DFT results

Crystal; Symmetry; System; Functional; IP [eV]
NaAcPo2; R-3m; (11-20) surface, 7.2 Å film; HSE06 hybrid DFT; 4.29
Al3GaBAs5; Imm2; (100)-oriented surface, t_film = 7.7 Å; rMS-RPBEl; 4.96
CaCO3; P-1; (001)-oriented surface, t_film = 6.2 Å; DFT (PBEsol); 5.93
Al2InBAs4; R3m; (11-20)-oriented surface, t_film = 5.9 Å; r2SCAN meta-GGA; 4.78